Simulation summary

## CaMg2Al6C6 in #162
PET-MAD-S 1.6 (machine-learned potential) results
cell volume per atom: 12 A^3/atom

## CsInO2 in #166
DFT (LDA) results
cell volume per atom: 16 A^3/atom

## ScZrSiGeAs2 in #25
hybrid DFT (HSE06) results
cell volume per atom: 18 A^3/atom

## Ga2AsP in P-4m2, 4 + 4 superlattice
GFN1-xTB (tight binding) results
cell volume per atom: 23 A^3/atom